Ir<sub>3</sub>Ti<sub>3</sub>GeSi<sub>2</sub> [P3], Ir<sub>Si</sub><sup>×</sup> center (next to 6 Ir and 3 Ti), 27-atom cell | DFT (r2SCAN) | electronic density of states near the Fermi level (within about 0.4 eV): 0.523 states/eV per atom
half-Heusler BiCuMg, V<sub>Bi</sub><sup>×</sup> center, 24-atom cell | DFT (PBE) | electronic density of states near the Fermi level (within about 0.4 eV): 0.284 states/eV per atom
Ti<sub>4</sub>Ge<sub>3</sub>Si<sub>5</sub> [C2], Sb<sub>Ge</sub> center (site 2 of 3), 1 in 9 | DFT (LDA) | electronic density of states near the Fermi level (within about 0.4 eV): 0.354 states/eV per atom
pyrite-type platinum diantimonide [Pa-3] | r²SCAN+D3(BJ) | electronic density of states near the Fermi level (within about 0.4 eV): 0.136 states/eV per atom
MgAl3 [Cmmm], Sn substituting for Mg, 1 in 8 | DFT (PBEsol) (remark: doubtful) | electronic density of states near the Fermi level (within about 0.4 eV): 0.363 states/eV per atom
thorium scandium arsenide (ThSc<sub>3</sub>As<sub>4</sub>) [Pm-3m], La<sub>Th</sub> center, 1 in 4 | TPSS | electronic density of states near the Fermi level (within about 0.4 eV): 0.258 states/eV per atom
LaAu2 [Imma] | PBE+D3(BJ) | electronic density of states near the Fermi level (within about 0.4 eV): 0.736 states/eV per atom
ZrHfCN [R3m], Hf<sub>i</sub><sup>×</sup> center, 28-atom cell | DFT (PBE) | electronic density of states near the Fermi level (within about 0.4 eV): 0.276 states/eV per atom
Zr2TiPtSi4 [Pm], neutral Zr vacancy (14-fold site), 32-atom cell | DFT (PBE) (remark: doubtful: the average over energy may be far from the value at the Fermi level itself, and can even change the other way) | electronic density of states near the Fermi level (within about 0.4 eV): 0.536 states/eV per atom
hafnium titanium nitride (HfTi<sub>3</sub>N<sub>4</sub>) [C2/m] | DFT (PBE) | electronic density of states near the Fermi level (within about 0.4 eV): 0.401 states/eV per atom
niobium tungsten selenide (NbWSe<sub>4</sub>) [P-6m2], under -2.4% of biaxial strain in the (0001) plane | GFN1-xTB (tight binding) (remark: doubtful: it relaxed to a cell whose proportions differ from the given one's by over 8%) | electronic density of states near the Fermi level (within about 0.4 eV): 0.563 states/eV per atom
FePt<sub>2</sub>Ni intermetallic [P4/mmm], V<sub>Fe</sub><sup>×</sup> center, 32-atom cell | DFT (r2SCAN) | electronic density of states near the Fermi level (within about 0.4 eV): 0.551 states/eV per atom | spin polarisation near the Fermi level: -42.42 % | total spin moment per cell: 36.97 μB | max. atomic spin moment m<sub>s</sub>: 3.480 μB
TaMo intermetallic [R-3m], V<sub>Mo</sub><sup>×</sup> center (next to 6 Mo and 2 Ta), 32-atom cell | rev-vdW-DF2 | electronic density of states near the Fermi level (within about 0.4 eV): 0.846 states/eV per atom
L12 TiNi3 [Pm-3m] | DFT (PBE) (remark: doubtful) | electronic density of states near the Fermi level (within about 0.4 eV): 0.315 states/eV per atom
CoPdNi intermetallic [P3m1] | DFT (PBEsol) | electronic density of states near the Fermi level (within about 0.4 eV): 1.207 states/eV per atom | spin polarisation near the Fermi level: -65.90 % | max. atomic spin moment m<sub>s</sub>: 1.818 μB
Si2CGe [P3m1] | optB88-vdW | electronic density of states near the Fermi level (within about 0.4 eV): 0.126 states/eV per atom
Si<sub>7</sub>C [C2/m] | DFT (PBEsol) | electronic density of states near the Fermi level (within about 0.4 eV): 0.103 states/eV per atom
tantalum tin selenide (TaSn<sub>2</sub>Se<sub>6</sub>), sheet | DFT (PBEsol) | electronic density of states near the Fermi level (within about 0.4 eV): 0.257 states/eV per atom
Mo2GaC MAX phase [P63/mmc], B substituting for C, under -0.75% of biaxial strain in the (0001) plane (on the ordered crystal's own axes), 12.5% B | DFT (PBEsol) | electronic density of states near the Fermi level (within about 0.4 eV): 0.564 states/eV per atom
niobium disulphide, V<sub>Nb</sub><sup>×</sup> center in a sheet, 36-atom cell | GFN1-xTB (tight binding) | electronic density of states near the Fermi level (within about 0.4 eV): 0.933 states/eV per atom
Ta6S6AsSe5 [Cm], close pair | r²SCAN+D3(BJ)-ATM | electronic density of states near the Fermi level (within about 0.4 eV): 0.602 states/eV per atom | E(pair) − E(isolated defects): -0.365 eV
Y<sub>2</sub>PtZn intermetallic [P4/mmm] | DFT (PBE) | electronic density of states near the Fermi level (within about 0.4 eV): 0.622 states/eV per atom
BiPd [P63/mmc], neutral Pd vacancy, 32-atom cell | DFT (PBE) | electronic density of states near the Fermi level (within about 0.4 eV): 0.515 states/eV per atom
MoWCo<sub>4</sub> intermetallic [F-43m], Mn<sub>Co</sub> center, 25% Mn | DFT (PBEsol) | electronic density of states near the Fermi level (within about 0.4 eV): 1.305 states/eV per atom | spin polarisation near the Fermi level: 11.52 % | total spin moment per cell: 2.678 μB | max. atomic spin moment m<sub>s</sub>: 1.707 μB